Simulation summary

gas-phase dissociative electron attachment e⁻ + SiCpH2 → SiCpH⁻ (rearranged) + H by B2GP-PLYP-D3(BJ)//ωB97X-D3(BJ) (remark: not checked against measurements) -> thermochemical onset at 0 K 1.65 eV
Cl-atom loss on electron ionization of gaseous YCl3(AsH3) (products: YCl2(AsH3)⁺ + Cl + 2 e⁻) by PBE0-D3(BJ)//ωB97X-D3(BJ) (remark: not checked against measurements) -> thermochemical onset at 0 K 11.23 eV
dissociative attachment process e + HfO(OH) → O + Hf(OH)⁻ in the gas phase by r2SCAN-D4//ωB97X-D3(BJ) (remark: not checked against measurements) -> thermochemical onset at 0 K 7.56 eV
gas-phase dissociative ionization e⁻ + Zn(SMe)2 → Zn(SMe) + SMe⁺ + 2 e⁻ by ωB97M-V//ωB97X-D3(BJ) (remark: not checked against measurements) -> thermochemical onset at 0 K 12.48 eV
gas-phase dissociative ionization e⁻ + AlMe2(NHMe) → AlMe2 + NHMe⁺ (rearranged) + 2 e⁻ by ωB97M-V//ωB97X-D3(BJ) (remark: not checked against measurements) -> thermochemical onset at 0 K 10.36 eV
gas-phase dissociative electron attachment e⁻ + WO(NMe2) → WO + NMe2⁻ by PBE0-D3(BJ)//ωB97X-D3(BJ) (remark: not checked against measurements; a ground state's spin is unsure) -> thermochemical onset at 0 K 3.31 eV
gas-phase reaction e + HfO(OH) → OH⁺ + HfO + 2e by CCSD(T)//ωB97X-D3(BJ) (remark: not checked against measurements) -> thermochemical onset at 0 K 17.51 eV
gas-phase RuCl2⁺ production via e⁻ + RuCl2(NH2) → RuCl2⁺ + NH2 + 2e⁻ by r2SCAN-D4//ωB97X-D3(BJ) (remark: not checked against measurements) -> thermochemical onset at 0 K 11.71 eV
electron-impact ion-pair formation from gas-phase TiBr3 giving TiBr2⁺ and Br⁻ by B2GP-PLYP-D3(BJ)//ωB97X-D3(BJ) (remark: not checked against measurements) -> thermochemical onset at 0 K 8.54 eV
AlH⁻ + AsH3 channel of dissociative attachment to AlH(AsH3) in the gas phase by CCSD(T)//ωB97X-D3(BJ) (remark: not checked against measurements; the neutral has a lower form) -> thermochemical onset at 0 K -0.06 eV
the gas-phase dissociative ionization e⁻ + ScFCl2 → ScFCl + Cl⁺ + 2 e⁻ by r2SCAN-D4//ωB97X-D3(BJ) (remark: not checked against measurements) -> thermochemical onset at 0 K 18.29 eV
the gas-phase ion-pair formation e⁻ + CuBr → Cu⁺ + Br⁻ + e⁻ by B2GP-PLYP-D3(BJ)//ωB97X-D3(BJ) (remark: not checked against measurements) -> thermochemical onset at 0 K 7.81 eV
gas-phase dissociative electron attachment e⁻ + MoCl4(PMe3)2 → MoCl3(PMe3)2⁻ + Cl by PBE0-D3(BJ)//ωB97X-D3(BJ) (remark: not checked against measurements) -> thermochemical onset at 0 K 1.57 eV
HOCO⁺ + OH⁻ channel in the electron-impact ion-pair dissociation of gas-phase CO(OH)2, parent molecule: carbonic acid by B2GP-PLYP-D3(BJ)//ωB97X-D3(BJ) (remark: not checked against measurements) -> thermochemical onset at 0 K 10.95 eV
gas-phase dissociative electron attachment e⁻ + Si(O)Me → SiMe⁻ + O by r2SCAN-D4//ωB97X-D3(BJ) (remark: not checked against measurements) -> thermochemical onset at 0 K 5.32 eV
dissociative attachment process e + Mo(O)H2 → H + Mo(O)H⁻ in the gas phase by ωB97M-V//ωB97X-D3(BJ) (remark: not checked against measurements; a ground state's spin is unsure) -> thermochemical onset at 0 K 1.79 eV